Computed values

At the PBEsol+DMFT level, trigonal PbCa2CuSi2O8 in P-3m1, trigonal (on the lattice of BaCa2CuSi2O8) shows a highest long-lived on-site d-electron moment in the paramagnetic (PM) phase of 0.925 μ_B and an instantaneous d-shell moment (maximum over sites) of 0.964 μ_B.

At the TPSS level, orthorhombic ZrRhPdPt in Pmmm, orthorhombic shows a volume of 15.8 Å3/atom.

According to vdW-DF-cx, BaVI4 in P2/m has a magnetization M of 0.50 μ_B/atom.

At the MACE-MPA-0 (machine-learned potential) level, rhombohedral ZnFeCr3AlSe8 in R3m, rhombohedral (remark: not the ground state) shows a bulk modulus K of 67 GPa.

According to WC, MgSn2CdTe4 in P2/m has a calculated band-gap energy of 0.00 eV.

According to MACE-MPA-0 (machine-learned potential), trigonal Ta3Pt3Cu4 in P3m1, trigonal has a bulk modulus K of 177 GPa.

According to AM05, rock-salt yttrium monoselenide has a DOS within ~0.2 eV of E_F of 0.511 states/eV per atom and a Fermi velocity averaged over the Fermi surface of 8.229 10⁵ m/s.

According to r²SCANh, trigonal K3BiAs6Se12 in P-3, trigonal has a calculated lowest direct bandgap of 2.240 eV.

At the HSE06 level, cubic KLaNbTiO6 in F-43m, cubic shows a calculated band-gap energy of 0.00 eV.

At the r2SCAN level, cubic YSi3 in Pm-3m, cubic shows an E_form of -0.12 eV per atom.

At the vdW-DF-cx level, tetragonal Zr4RhMn in I422, tetragonal shows a calculated band-gap energy of 0.00 eV.

According to HSEsol, tetragonal SrAuIn3 in I4mm, tetragonal has a calculated band-gap energy of 0.00 eV.

According to LDA, trigonal Pb3Y2MoO9 in P-3m1, trigonal has a calculated lowest direct bandgap of 2.032 eV.

According to r2SCAN, FePt2Ga in I4/mmm (-2% uniaxial strain along [001]) has a DOS within ~0.2 eV of E_F of 0.379 states/eV per atom, a Fermi velocity averaged over the Fermi surface of 5.715 10⁵ m/s, a spin polarization ratio near the Fermi energy of -47.40 % and a largest atomic spin magnetic moment of 3.105 μ_B.

At the PBEsol level, trigonal SrNi2O6 in P-31m, trigonal shows a bulk modulus K of 109 GPa.

At the HISS level, monoclinic HfAu4Hg in C2/m, monoclinic shows a calculated band-gap energy of 0.00 eV.